Calculated properties

single Cd atom on free-standing ML 1H-WS2 with a pair of nearest-neighbour vacant S columns
functional: RPBE on r2SCAN+rVV10 geometries
remark: the same calculation in r2SCAN+rVV10 missed its lab check
binding strength at the deepest site, measured from the isolated atom (positive if bound): -0.51 eV
transition-state energy relative to the isolated atom, for passage through the sheet: 3.99 eV
most favorable site energy, adatom on the perfect sheet as reference: 0.36 eV
energy at the through-sheet saddle point with respect to an adatom on the defect-free sheet: 3.84 eV

copper [Fm-3m], pair of substitutional vanadium (replacing copper) and interstitial carbon atoms, 108-site supercell, pair separation 4.06 Å, 1 common host neighbor, C coordinated by 6 Cu
functional: RPBE on rescaled r2SCAN geometries
remark: not checked against measurements
binding energy E_b (positive values indicate an attractive interaction): 0.018 eV

iridium [Fm-3m], substitutional Mn-Mn pair on Ir sites, 108-atom host supercell
functional: PBEsol on rescaled r2SCAN geometries
remark: the same calculation in r2SCAN missed its lab check on indium's pairs in Cu and Ag
E_bind for the most energetically favourable geometry found (positive if bound): -0.017 eV

niobium [Im-3m], pair of substitutional tantalum (replacing niobium) and interstitial oxygen atoms, 108-atom host supercell
functional: PBEsol on rescaled r2SCAN geometries
remark: not checked against measurements
E_bind for the most energetically favourable geometry found (positive if bound): 0.051 eV

single Si atom, free-standing graphene, 21.8° tilt grain boundary of 5- and 7-rings
functional: HSE06-D3(BJ) on r2SCAN+rVV10 geometries
remark: barely checked against measurements; a lower site may be missing
energy released on binding the free atom at its most stable site: 1.64 eV
lowest-energy-site energy relative to adsorption on the pristine layer: -1.10 eV

NiSi [Pnma], As-N pair (As on Si's site and N off-centre on a vacant Ni site), MnP type structure, 96-site supercell, 3.21 Å apart, on lattice sites 3.93 Å apart, sharing 1 host neighbour, N beside 3 Si and 1 Ni
functional: RPBE on rescaled r2SCAN geometries
remark: not checked against measurements; may include binding to the vacancy beside N; the interaction reaches far, so further shells and periodic images may matter
binding energy E_b (positive values indicate an attractive interaction): 0.112 eV

Ru [P63/mmc, hexagonal], interstitial H paired with F sitting off-centre in the Ru vacancy, pair at 2.04 Å in a cell of 96 lattice sites, no bridging host atoms, 4 Ru in the first shell of F, 3 in that of H
functional: DFT (r2SCAN)
remark: not checked against measurements; may include binding to the vacancy beside F; the interaction reaches far, so further shells and periodic images may matter
binding energy E_b (positive values indicate an attractive interaction): 0.295 eV

ruthenium aluminide [Pm-3m], H-O interstitial pair, CsCl structure type, 108 lattice sites, pair separation 3.95 Å, no common host nearest neighbours, H with 2 Ru and 2 Al nearest neighbours, O with 2 Al nearest neighbours
functional: RPBE on rescaled r2SCAN geometries
remark: not checked against measurements
binding energy E_b (positive values indicate an attractive interaction): -0.029 eV

individual Sc atom on a free-standing 1H-WS2 monolayer in which O occupies one S site of the upper S plane
functional: rev-vdW-DF2 on r2SCAN+rVV10 geometries
remark: the same calculation in r2SCAN+rVV10 missed its lab check
binding strength at the deepest site, measured from the isolated atom (positive if bound): 3.04 eV
transition-state energy relative to the isolated atom, for passage through the sheet: 1.44 eV
most favorable site energy, adatom on the perfect sheet as reference: -1.22 eV
energy at the through-sheet saddle point with respect to an adatom on the defect-free sheet: 3.25 eV

one H atom on free-standing graphene with a single C vacancy whose 3 rim atoms are replaced by N
functional: HSE06-D3(BJ) on r2SCAN+rVV10 geometries
remark: barely checked against measurements
energy released on binding the free atom at its most stable site: 4.90 eV
deepest-site binding energy relative to ½ H2 (negative if favourable): -2.64 eV
lowest-energy-site energy relative to adsorption on the pristine layer: -4.13 eV

Al [Fm-3m], Ti-N pair (Ti on Al's site and interstitial N), 108-site supercell, 4.34 Å apart, sharing 1 host neighbour, N beside 4 Al
functional: RPBE on rescaled r2SCAN geometries
remark: not checked against measurements; the interaction reaches far, so further shells and periodic images may matter
binding energy E_b (positive values indicate an attractive interaction): 0.120 eV

one C atom on free-standing graphene with a divacancy rebuilt as three pentagons and three heptagons
functional: r2SCAN+rVV10
remark: barely checked against measurements
energy released on binding the free atom at its most stable site: 4.45 eV
lowest-energy-site energy relative to adsorption on the pristine layer: -3.45 eV

single Sc atom on free-standing ML 1H-MoSe2 with a pair of nearest-neighbour vacant Se columns
functional: r2SCAN+rVV10
remark: this method missed its lab check
binding strength at the deepest site, measured from the isolated atom (positive if bound): 5.85 eV
transition-state energy relative to the isolated atom, for passage through the sheet: -4.51 eV
energy relative to bulk Sc at its deepest site: -1.65 eV
energy change on moving one Sc atom from the bulk to the transition state for crossing the sheet: -0.31 eV
most favorable site energy, adatom on the perfect sheet as reference: -3.84 eV
energy at the through-sheet saddle point with respect to an adatom on the defect-free sheet: -2.50 eV

one Cl atom on suspended graphene containing a double vacancy with its 4 rim C atoms replaced by N
functional: rev-vdW-DF2 on r2SCAN+rVV10 geometries
remark: barely checked against measurements; a lower site may be missing
energy released on binding the free atom at its most stable site: 0.96 eV
deepest-site binding energy relative to ½ Cl2 (negative if favourable): 0.46 eV
lowest-energy-site energy relative to adsorption on the pristine layer: 0.11 eV

rhodium [Fm-3m], pair of substitutional titanium (replacing rhodium) and interstitial oxygen atoms, 108-atom host supercell
functional: PBEsol on rescaled r2SCAN geometries
remark: not checked against measurements; the interaction reaches far, so further shells and periodic images may matter
E_bind for the most energetically favourable geometry found (positive if bound): 0.848 eV

individual Y atom on a free-standing 1H-MoTe2 monolayer in which O occupies one Te site of the upper Te plane
functional: rev-vdW-DF2 on r2SCAN+rVV10 geometries
remark: the same calculation in r2SCAN+rVV10 missed its lab check; at its deepest site the atom has taken the place of one Mo, which it pushed off
binding strength at the deepest site, measured from the isolated atom (positive if bound): 4.24 eV
most favorable site energy, adatom on the perfect sheet as reference: -2.35 eV

single Cd atom on freestanding pristine monolayer GaS
functional: HSE06+rVV10 on r2SCAN+rVV10 geometries
remark: the same calculation in r2SCAN+rVV10 missed its lab check
binding strength at the deepest site, measured from the isolated atom (positive if bound): 0.16 eV
transition-state energy relative to the isolated atom, for passage through the sheet: 2.54 eV

single K adatom on suspended single-layer 1H-MoS2 in which one vertical S pair is replaced by O
functional: HSE06+rVV10 on r2SCAN+rVV10 geometries
remark: the same calculation in r2SCAN+rVV10 missed its lab check
binding strength at the deepest site, measured from the isolated atom (positive if bound): 2.37 eV
transition-state energy relative to the isolated atom, for passage through the sheet: 6.47 eV
most favorable site energy, adatom on the perfect sheet as reference: -0.45 eV
energy at the through-sheet saddle point with respect to an adatom on the defect-free sheet: 8.38 eV

molybdenum [Im-3m], interstitial-substitutional N-S pair (S on the Mo site), 108-atom host supercell, defects separated by 2.84 Å, no host atom adjacent to both, 5 molybdenum atoms next to the nitrogen
functional: DFT (r2SCAN)
remark: not checked against measurements; the interaction reaches far, so further shells and periodic images may matter
binding energy E_b (positive values indicate an attractive interaction): 0.680 eV

one gallium atom on an unsupported 1H-WS2 monolayer with two neighbouring sulfur vacancies on the upper side
functional: rev-vdW-DF2 on r2SCAN+rVV10 geometries
remark: the same calculation in r2SCAN+rVV10 missed its lab check
binding strength at the deepest site, measured from the isolated atom (positive if bound): 2.21 eV
transition-state energy relative to the isolated atom, for passage through the sheet: 1.95 eV
most favorable site energy, adatom on the perfect sheet as reference: -1.32 eV
energy at the through-sheet saddle point with respect to an adatom on the defect-free sheet: 2.83 eV

single Al atom on free-standing ML 1H-MoS2 with a pair of nearest-neighbour vacant S columns
functional: rev-vdW-DF2 on r2SCAN+rVV10 geometries
remark: the same calculation in r2SCAN+rVV10 missed its lab check; at its deepest site the atom has taken the place of one Mo, which it pushed off
binding strength at the deepest site, measured from the isolated atom (positive if bound): 2.84 eV
most favorable site energy, adatom on the perfect sheet as reference: -1.34 eV

individual Hf atom on a free-standing 1H-TaS2 monolayer in which O occupies one S site of the upper S plane
functional: RPBE on rev-vdW-DF2 geometries
remark: the same calculation in r2SCAN+rVV10 missed its lab check
binding strength at the deepest site, measured from the isolated atom (positive if bound): 6.80 eV
transition-state energy relative to the isolated atom, for passage through the sheet: -3.92 eV
most favorable site energy, adatom on the perfect sheet as reference: -0.50 eV
energy at the through-sheet saddle point with respect to an adatom on the defect-free sheet: 2.38 eV

copper dialuminide [I4/mcm], pair of substitutional silicon (replacing copper) and interstitial oxygen atoms, θ phase, supercell of 96 sites, pair separation 3.09 Å, 2 common host neighbours, O coordinated by 4 Al
functional: PBEsol on rescaled r2SCAN geometries
remark: not checked against measurements; the lone Si has another site of nearly the same energy
binding energy E_b (positive values indicate an attractive interaction): -0.001 eV

one Zr atom on a substrate-free 1H-MoSe2 single layer with an isolated Se vacancy in the upper atomic plane of Se
functional: r2SCAN+rVV10
remark: this method missed its lab check
binding strength at the deepest site, measured from the isolated atom (positive if bound): 6.69 eV
energy relative to bulk Zr at its deepest site: -0.74 eV
most favorable site energy, adatom on the perfect sheet as reference: -4.32 eV

Cs adatom on free-standing single-layer 1H-MoS2 containing three empty S columns about one ring
functional: HSE06+rVV10 on r2SCAN+rVV10 geometries
remark: the same calculation in r2SCAN+rVV10 missed its lab check
binding strength at the deepest site, measured from the isolated atom (positive if bound): 3.54 eV
transition-state energy relative to the isolated atom, for passage through the sheet: 1.66 eV
most favorable site energy, adatom on the perfect sheet as reference: -1.36 eV
energy at the through-sheet saddle point with respect to an adatom on the defect-free sheet: 3.84 eV

one N atom on free-standing monolayer 1H-MoS2 with two S vacancies, one in each face and as close as they can be
functional: HSE06-D3(BJ) on r2SCAN+rVV10 geometries
remark: barely checked against measurements
energy released on binding the free atom at its most stable site: 6.94 eV
deepest-site binding energy relative to ½ N2 (negative if favourable): -2.07 eV
lowest-energy-site energy relative to adsorption on the pristine layer: -5.90 eV

single Cs adatom on free-standing graphene with a divacancy whose reconstruction gives three five-membered and three seven-membered rings
functional: HSE06+rVV10 on r2SCAN+rVV10 geometries
remark: the same calculation in r2SCAN+rVV10 missed its lab check
binding strength at the deepest site, measured from the isolated atom (positive if bound): 2.96 eV
transition-state energy relative to the isolated atom, for passage through the sheet: 11.62 eV
most favorable site energy, adatom on the perfect sheet as reference: -1.31 eV
energy at the through-sheet saddle point with respect to an adatom on the defect-free sheet: 13.28 eV

Co [Fm-3m], Ru-O pair (Ru on Co's site and interstitial O), 108-site supercell
functional: RPBE on rescaled r2SCAN geometries
remark: not checked against measurements
E_bind for the most energetically favourable geometry found (positive if bound): -0.015 eV

one Sr atom on free-standing monolayer 1T-HfSe2 with two Se vacancies, one in each face and as close as they can be
functional: rev-vdW-DF2 on r2SCAN+rVV10 geometries
remark: the same calculation in r2SCAN+rVV10 missed its lab check; the empty opening is metastable
binding strength at the deepest site, measured from the isolated atom (positive if bound): 2.80 eV
transition-state energy relative to the isolated atom, for passage through the sheet: -1.39 eV
most favorable site energy, adatom on the perfect sheet as reference: 0.36 eV
energy at the through-sheet saddle point with respect to an adatom on the defect-free sheet: 1.76 eV

one Ca atom on suspended single-layer 1H-MoSe2 containing one Mo vacancy
functional: HSE06+rVV10 on r2SCAN+rVV10 geometries
remark: the same calculation in r2SCAN+rVV10 missed its lab check
binding strength at the deepest site, measured from the isolated atom (positive if bound): 6.41 eV
transition-state energy relative to the isolated atom, for passage through the sheet: -4.20 eV
most favorable site energy, adatom on the perfect sheet as reference: -5.19 eV
energy at the through-sheet saddle point with respect to an adatom on the defect-free sheet: -2.98 eV

nickel monoaluminide [Pm-3m], manganese–oxygen pair, where manganese replaces aluminum and oxygen is displaced from the center of a vacant nickel site,, CsCl-type structure, 108-site supercell
functional: PBEsol on rescaled r2SCAN geometries
remark: not checked against measurements; may include binding to the vacancy beside O
E_bind for the most energetically favourable geometry found (positive if bound): 0.085 eV

one Ta atom on free-standing monolayer 1T-SnS2 with one S vacancy in the upper face
functional: HSE06+rVV10 on r2SCAN+rVV10 geometries
remark: the same calculation in r2SCAN+rVV10 missed its lab check; may not be converged; at its deepest site the atom has taken the place of one Sn, which it pushed off
binding strength at the deepest site, measured from the isolated atom (positive if bound): 8.79 eV
most favorable site energy, adatom on the perfect sheet as reference: -1.80 eV